Computed values

a-In–Ga–Zn–O with cation ratio In:Ga:Zn = 10:1:1, In atom (neighbours O at 2.05, 2.07, 2.08 and 2.13 Å; nearest metal In at 3.19 Å; 2.28 Å from the defect) at an O vacancy (charge +2; the missing O was bonded to 4 In; nearest metals In at 2.3 Å, In at 2.5 Å, In at 2.5 Å, In at 3.1 Å and In at 3.6 Å)
functional: LAK on r2SCAN geometries
remark: such values missed their lab check, which had only other elements; a learned potential made the glass; the sign means little, as η is near 1
quadrupole coupling C_Q of ¹¹⁵In: 291 MHz
field-gradient asymmetry η: 0.97

orthorhombic dinickel silicide (Pnma, no. 62), vacancy-mediated Ag diffusion, at a Ni lattice site with a paired Ni vacancy, cell axes ordered b < a < c
functional: DFT (r2SCAN)
remark: this method missed its lab check
activation energy of diffusion at a fixed vacancy concentration: 1.06 eV

rhombohedral lanthanum aluminate, Al-site Sn, overall spin moment 1 μB when the defect charge is 0, 0 μB when it is -1
functional: hybrid DFT (HSE06)
remark: one charge is never the lowest (negative U)
mass-weighted displacement ΔQ between the charge states (0/-1): 3.27 amu^½ Å
largest displacement of an atom between the charge states (0/-1): 0.34 Å

perfect face-centred cubic Cu, 0 K tensile loading normal to (551), laterally clamped and unsheared, slip excluded by the minimal cell, tension-positive convention
functional: RPBE
normal stress (at 31.5% strain): 16.6 GPa
normal stress (at 33% strain): 16.6 GPa
normal stress (at 36% strain): 16.5 GPa
normal stress (at 39% strain): 16.3 GPa

gaseous Cr(CO)4(NH3), name: amminetetracarbonylchromium
functional: B2GP-PLYP-D3(BJ)//ωB97X-D3(BJ)
remark: not checked against measurements
vertical electron affinity: 0.91 eV
adiabatic electron affinity: 1.18 eV
anion vertical detachment energy: 1.50 eV

cubic purple plague (Fm-3m, no. 225), Au-site Mg, Δμ_i ≤ 0 and vacancy E_f ≥ 0 as the only bounds on the rich limits, no limits from other compounds
functional: RPBE on r2SCAN geometries
remark: not checked against measurements
solution energy (Au-rich, Mg from bulk Mg): 2.91 eV
solution energy (Al-rich, Mg from bulk Mg): 1.65 eV

InGaZnO4 in the R3m structure with 6.25% I occupancy of the O positions (dopant density 3.1×10²¹ cm⁻³), Ga and Zn in different layers, q = 0 dopant with periodic images, nearest neighbors 1 Ga and 3 Zn, r2SCAN lattice of the undoped host, no SOC
functional: DFT (r2SCAN)
remark: not checked against measurements; the structure may be peculiar to so small a cell; its carriers are neither clearly free nor bound; the valence band edge is ill-defined
mean energy of the I p level in the valence band (above the valence band edge): -0.11 eV
bottom of the I p level in the valence band (above the valence band edge): -0.49 eV
top of the I p level in the valence band (above the valence band edge): 0.09 eV
filling of the I p level in the valence band: 100 %
share on I of the I p level in the valence band: 30 %

electron-impact dissociative ionization of gaseous PtF(acac) to PtF⁺ and neutral acac, with 2 electrons leaving, acac: acetylacetonato
functional: PBE0-D3(BJ)//ωB97X-D3(BJ)
remark: not checked against measurements; includes a large, rough spin-orbit shift; a ground state's spin is unsure
thermochemical threshold energy at 0 K: 13.68 eV

adsorbate-free Ge(100) with buckled Ge-Ge dimers in a p(2×2) arrangement, surface Ge atom (bonded to 3 Ge, and to O of the adsorbate; 0.5 Å below the adsorbate-free surface's top heavy atom) beside the adsorbed product of the step MoO2Cl* → MoO2* + Cl* (earlier: MoO2Cl2 dissociates at its bond to Cl), areal coverage of 0.78 per square nanometer
functional: r2SCAN+rVV10
remark: the product may have lower forms
shortest bond length Ge-Ge: 2.45 Å
longest bond length Ge-Ge: 2.52 Å
bond length Ge-O (to the adsorbate): 1.87 Å

alpha-quartz SiO2 (P3221), C on Si's site next to a vacancy of O, net spin 0 μB at charge 0 and 1 μB at charge -1, in a metastable form at charge -1
functional: HISS
remark: from an extrapolated curve; such values missed their lab check
relaxation energy (charge -1, from the geometry of charge 0): 2.32 eV
Huang Rhys factor (charge -1, from the geometry of charge 0): 77

substoichiometric polar Pca2_1 ZrO2 with uncompensated oxygen vacancies occupying 1.56% of the O sublattice, (111) film, +2% biaxial, Zr32O63 cell, coherent reversal (tetragonal pathway)
functional: DFT (LDA)
remark: the same calculation in r2SCAN+rVV10 missed its lab check; real films switch at far lower fields
intrinsic coercive field from the path's steepest slope (forward): 8.5 MV/cm
intrinsic coercive field from the path's steepest slope (backward): 8.3 MV/cm

a-In–Ga–Zn–O with cation ratio In:Ga:Zn = 3:2:1, O atom (bonded to 1 In, 1 Ga and 1 Zn; 2.88 Å from the defect) at interstitial H (charge -1; as H on metal; nearest metals In at 1.8 Å, In at 2.2 Å, Zn at 2.8 Å, In at 3.2 Å and Ga at 3.4 Å)
functional: HSE06 on r2SCAN geometries
remark: such values missed their lab check; a learned potential made the glass; usually not the lowest form at this charge
quadrupole coupling C_Q of ¹⁷O: 3.87 MHz

gas-phase protolysis Sc(Me-amd)Cp2 + CH3OH → Sc(CH3O)Cp2 + HMe-amd, HMe-amd: N,N'-dimethylacetamidine, Me-amd: N,N'-dimethylacetamidinate
functional: PW6B95-D3(BJ)//ωB97X-D3(BJ)
remark: the same calculation in ωB97M-V missed its lab check on transition metals' reaction enthalpies
reaction enthalpy at 298 K: 33.2 kJ/mol

clean Al(111) + 3.6 Cl/nm², recoil ejection of Cl from the surface, 4.139 eV Cl recoil perpendicular to and away from the surface, outermost site, 1 Cl–Al surface bond, cell area 0.83 nm², 0 K, one run
functional: r2SCAN molecular dynamics
angle of its flight from the normal (as the fragment of 1 Cl and 1 Al comes clear): 41 degrees
kinetic energy of its lateral motion (as the fragment of 1 Cl and 1 Al comes clear): 0.13 eV
kinetic energy of its rotation and vibration (as the fragment of 1 Cl and 1 Al comes clear): 1.07 eV
kinetic energy of the slab (as the fragment of 1 Cl and 1 Al comes clear): 0.37 eV
largest displacement in the slab (as the fragment of 1 Cl and 1 Al comes clear): 0.56 Å

pristine GaN(10-10), surface N atom (bonded to 3 Ga, and to Al of the adsorbate; 0.2 Å above the adsorbate-free surface's top heavy atom; one of 2 alike) beside reacted AlMe2Cl (split into CH3AlCl (on Ga and N) and CH3 (on Ga)), areal coverage of 1.01 per square nanometer
functional: r2SCAN ΔSCF on r2SCAN+rVV10 geometries
remark: its lab check passed, but had no case like this; other products may be lower
core-level N 1s binding energy (from the vacuum level of the adsorbate-free surface, calibrated to one measured line): 401.64 eV
core-level N 1s binding-energy shift (relative to the substrate's own line): -0.15 eV
initial-state part of the N 1s shift (relative to the substrate's own line): -0.23 eV
final-state (screening) part of the N 1s shift (relative to the substrate's own line): 0.08 eV

amorphous form of HfF4, reaction Hf(NMe2)2* + F* + HNMe2(g) → Hf(NMe2)3* + HF(g) at a top Hf atom (originally bonded to 6 F), A = 1.39 nm² per surface cell
functional: r2SCAN+rVV10
remark: not checked against measurements; a state may be metastable; one site of one small amorphous model
reaction energy of the ligand's uptake: 1.06 eV

isolated h-BN monolayer, recoil ejection of N from the surface, N on top of the slab, bound to the surface by 3 N-B bonds, kicked 50° off the outward normal along a random unobstructed azimuth, 4.06 nm² lateral cell, 0 K
functional: r2SCAN molecular dynamics
remark: it probably has to squeeze past another atom; from the kinematics of one elastic head-on hit from behind, so not a sputtering threshold
minimum He ion energy to give the threshold recoil: 30.5 eV
minimum Ne ion energy to give the threshold recoil: 21.8 eV
minimum Ar ion energy to give the threshold recoil: 27.4 eV
minimum Kr ion energy to give the threshold recoil: 42.9 eV
minimum Xe ion energy to give the threshold recoil: 60.5 eV
minimum electron energy to give the threshold recoil: 120 keV

(001)Si/Al2O3 structure, O atom (bonded to 2 Si at 1.72 to 1.75 Å and 1 Al at 1.99 Å; 5.5 Å from the defect's centre; 0.1 Å into the amorphous Al2O3 from the interface) at interstitial H (charge +1; 1.5 Å into the amorphous Al2O3 from the interface) in a stack
functional: PBEsol ΔSCF on HSE06 geometries
remark: atoms' shifts narrowly missed their lab check; one small model of the interface
core-level O 1s binding-energy shift (relative to the mean line inside the amorphous Al2O3 without the defect): 0.98 eV
initial-state part of the O 1s shift (relative to the mean line inside the amorphous Al2O3 without the defect): 1.87 eV
final-state (screening) part of the O 1s shift (relative to the mean line inside the amorphous Al2O3 without the defect): -0.89 eV

diamond (carbon), substitutional Y, defect charge +2, electron spin 3/2, point symmetry close to C_3v
functional: PBEsol on HSE06 geometries
remark: such values missed their lab check; the ground state is unsure; not corrected for spin contamination
zero-field splitting D (spin-spin part only): 1125 MHz
size of the zero-field splitting E (spin-spin part only): 0.00 MHz

GaN (P63mc) with Zr on 1.39% of the Ga sites (6.1×10²⁰ cm⁻³), periodic array of neutral dopants, at the undoped r2SCAN lattice, no spin-orbit coupling
functional: LAK on r2SCAN geometries
remark: the same calculation in HSE06 missed its lab check
optical effective mass along c (undoped host with as many electrons in rigid bands): 0.346 m_e
optical effective mass perpendicular to c (undoped host with as many electrons in rigid bands): 0.388 m_e

zinc-blende ZnSe (F-43m), Sn on Zn's site, net spin 0 μB at charge +2 and 1 μB at charge +1
functional: hybrid DFT (HSE06)
remark: such energies were too low in their lab check
vertical emission energy if radiative (electron capture at charge +2): 0.67 eV
vertical photoionization energy (electron release from charge +1): 1.71 eV
vertical emission energy if radiative (hole capture at charge +1): 0.71 eV
vertical photoionization energy (hole release from charge +2): 1.75 eV

an O vacancy with added N near the interface of amorphous La2O3 on amorphous SiO2, 0.5 Å into the amorphous La2O3 from interface 1
functional: HISS
remark: one site in one model; the glass itself may hold the carrier; includes a wider rearrangement of the stack; the same calculation in HSE06 missed its lab check
transition level above valence band of amorphous La2O3 (+3/+2): 0.55 eV

polar orthorhombic ZrO2 (space group 29) with cation-site Ga at 6.25% and compensating O vacancies on 1.56% of the O sublattice, in-plane lattice fixed to the polar phase's (001) plane at +2% biaxial strain, most stable orientation of this phase, one Zr30Ga2O63 special quasirandom structure
functional: r2SCAN+rVV10
remark: not checked against measurements
shortest edge of the pseudocubic cell: 4.993 Å
middle edge of the pseudocubic cell: 5.152 Å
longest edge of the pseudocubic cell: 5.366 Å

orthorhombic rhodium silicide (Pnma, no. 62), Mn solute, Δμ_i ≤ 0 and vacancy E_f ≥ 0 as the only bounds on the rich limits, no limits from other compounds
functional: optB86b-vdW on r2SCAN geometries
remark: the same calculation in r2SCAN missed its lab check; this route is in doubt
equilibrium activation energy of diffusion by Rh vacancies, from its most stable site (Rh-rich): 5.64 eV
equilibrium activation energy of diffusion by Rh vacancies, from its most stable site (Si-rich): 3.71 eV